Computed values

Ag2Fe2Cl7 (P2_1, #4)
functional: r2SCAN+U+rVV10
magnetisation: 0.044 T

Ce2NHCl2 (Ibam, #72)
functional: r²SCAN
magnetisation: 0.20 T

K2NpPu2S6 (C2/m, #12)
functional: r2SCAN+rVV10
magnetisation: 0.48 T

KCu2(SO4)2(OH)2 (C2/m, #12)
functional: r²SCAN
magnetisation: 0.060 T

CrCo (Pm-3m)
functional: r²SCAN
magnetisation: 1.56 T
spin polarisation at Fermi level: 81 %

Rb3Ce3USe8 (R-3m)
functional: r2SCAN+rVV10
magnetisation: 0.11 T

La4FeZn3 (P4/mmm, #123)
functional: r²SCAN
magnetisation: 0.13 T
spin polarisation at Fermi level: -14 %